At the HSE06 on r2SCAN geometries level, an O atom (bonded to 1 In, 1 Ga and 1 Zn at 1.83 to 2.06 Å) in amorphous indium gallium zinc oxide with an atomic ratio of In:Ga:Zn = 1:3:6 (quenched structure 8, no defects) (remark: such values missed their lab check; a learned potential made the glass) shows an electric quadrupole coupling constant C_Q of the O-17 nucleus of 4.58 MHz.
At the r2SCAN meta-GGA level, an O atom (neighbours Zn at 1.79 Å (which has 3 O), Zn at 1.91 Å (4 O), Zn at 1.91 Å (4 O); 3.02 Å from the defect) at an O vacancy (charge 0; the missing O was bonded to 1 Ga and 2 Zn; nearest metals Ga at 1.5 Å, Zn at 1.5 Å, Zn at 2.2 Å, Zn at 3.2 Å and Zn at 3.6 Å) in non-crystalline Ga-Zn oxide of metal composition Ga:Zn = 1:5 (remark: such values missed their lab check; a learned potential made the glass) shows an electric quadrupole coupling constant C_Q of the O-17 nucleus of 3.62 MHz and an asymmetry parameter η of the electric field gradient tensor of 0.82.
At the r2SCAN meta-GGA level, an O atom (bonded to 2 In, 1 Ga and 1 Zn; to 2 In and 2 Ga without the defect; 1.62 Å from the defect) at an O vacancy (charge +2; the missing O was bonded to 1 In, 2 Ga and 1 Zn; nearest metals In at 2.0 Å, Ga at 2.0 Å, Zn at 2.2 Å, Ga at 2.4 Å and Ga at 3.4 Å) in amorphous indium gallium zinc oxide with an atomic ratio of In:Ga:Zn = 2:3:1 (remark: such values missed their lab check; a learned potential made the glass; includes a lasting rearrangement of the glass) shows an electric quadrupole coupling constant C_Q of the O-17 nucleus of 4.28 MHz and an asymmetry parameter η of the electric field gradient tensor of 0.21.
At the r2SCAN meta-GGA level, an O atom (bonded to 2 In and 2 Zn; 3.38 Å from the defect) at an O vacancy (charge 0; the missing O was bonded to 2 In and 2 Zn; nearest metals Zn at 1.6 Å, In at 1.9 Å, In at 2.4 Å, Zn at 2.6 Å and Ga at 3.3 Å) in amorphous indium gallium zinc oxide with an atomic ratio of In:Ga:Zn = 1:1:2 (remark: such values missed their lab check; a learned potential made the glass; the sign means little, as η is near 1) shows an electric quadrupole coupling constant C_Q of the O-17 nucleus of 1.71 MHz and an asymmetry parameter η of the electric field gradient tensor of 0.99.
According to HSE06 on r2SCAN geometries, an O atom (bonded to 3 In; 3.15 Å from the defect) at an O vacancy (charge +2; the missing O was bonded to 4 In; nearest metals In at 2.2 Å, In at 2.5 Å, In at 2.5 Å, In at 2.6 Å and In at 3.1 Å) in amorphous indium gallium zinc oxide with an atomic ratio of In:Ga:Zn = 4:1:1 (remark: such values missed their lab check; a learned potential made the glass) has an electric quadrupole coupling constant C_Q of the O-17 nucleus of 4.37 MHz.
At the r2SCAN meta-GGA level, an O atom (bonded to 1 In and 3 Zn; 3.20 Å from the defect) at an O vacancy with one H 3.9 Å away (charge -1; as H on metal; the missing O was bonded to 1 Ga and 3 Zn; the metals nearest to the vacant site are Ga at 1.6 Å, Zn at 1.6 Å, Ga at 2.0 Å, Ga at 3.2 Å and Ga at 3.3 Å) in amorphous In-Ga-Zn oxide (In:Ga:Zn = 1:3:2) (remark: such values missed their lab check; a learned potential made the glass; it may ionize in a larger cell; metals trap two of the electrons, and in HSE06 such forms are almost never as stable as charge +1) shows an electric quadrupole coupling constant C_Q of the O-17 nucleus of -1.85 MHz and an asymmetry parameter η of the electric field gradient tensor of 0.50.
According to HSE06 on r2SCAN geometries, an O atom (bonded to 1 In and 2 Ga at 1.81 to 2.18 Å) in amorphous indium gallium zinc oxide with an atomic ratio of In:Ga:Zn = 1:4:1 (quenched structure 6, no defects) (remark: such values missed their lab check; a learned potential made the glass) has an electric quadrupole coupling constant C_Q of the O-17 nucleus of 5.64 MHz.
At the LAK on r2SCAN geometries level, an O atom (bonded to 3 Ga; 3.26 Å from the defect) at interstitial H (charge -1; as a hydroxyl; nearest metals Zn at 2.4 Å, Ga at 2.4 Å, Ga at 2.4 Å, Zn at 2.5 Å and Ga at 2.6 Å) in non-crystalline Ga-Zn oxide of metal composition Ga:Zn = 2:1 (remark: such values missed their lab check; a learned potential made the glass; metals trap two of the electrons; includes a lasting rearrangement of the glass) shows an electric quadrupole coupling constant C_Q of the O-17 nucleus of 5.97 MHz.
According to r2SCAN meta-GGA, an O atom (bonded to 2 In and 2 Zn; 3.54 Å from the defect) at interstitial H (charge +1; as a hydroxyl; nearest metals Zn at 2.4 Å, Ga at 2.4 Å, In at 2.4 Å, In at 2.5 Å and Zn at 2.6 Å) in amorphous In-Ga-Zn oxide (In:Ga:Zn = 5:1:3) (remark: such values missed their lab check; a learned potential made the glass) has an electric quadrupole coupling constant C_Q of the O-17 nucleus of 1.97 MHz and an asymmetry parameter η of the electric field gradient tensor of 0.88.
At the r2SCAN meta-GGA level, an O atom (bonded to 1 In and 3 Zn at 1.91 to 2.12 Å) (the higher in coupling of 2 such) in non-crystalline In-Zn oxide of metal composition In:Zn = 1:2 (quenched structure 7, no defects) (remark: such values missed their lab check; a learned potential made the glass) shows an electric quadrupole coupling constant C_Q of the O-17 nucleus of 2.97 MHz and an asymmetry parameter η of the electric field gradient tensor of 0.19.
According to LAK on r2SCAN geometries, an O atom (bonded to 2 Ga and 1 Zn; 3.20 Å from the defect) at an O vacancy (charge 0; the missing O was bonded to 2 Ga and 1 Zn; nearest metals Ga at 1.5 Å, Ga at 1.7 Å, Zn at 2.5 Å, Ga at 3.5 Å and Ga at 3.8 Å) in amorphous Ga-Zn oxide (Ga:Zn = 1:1) (remark: such values missed their lab check; a learned potential made the glass) has an electric quadrupole coupling constant C_Q of the O-17 nucleus of 3.70 MHz.
According to HSE06 on r2SCAN geometries, an O atom (bonded to 1 In and 3 Zn; 2.99 Å from the defect) at an O vacancy (charge 0; the missing O was bonded to 1 In and 3 Zn; nearest metals Zn at 1.3 Å, Zn at 1.5 Å, Zn at 2.1 Å, In at 2.6 Å and In at 3.4 Å) in non-crystalline In-Zn oxide of metal composition In:Zn = 1:5 (remark: such values missed their lab check; a learned potential made the glass; includes a lasting rearrangement of the glass) has an electric quadrupole coupling constant C_Q of the O-17 nucleus of 2.31 MHz.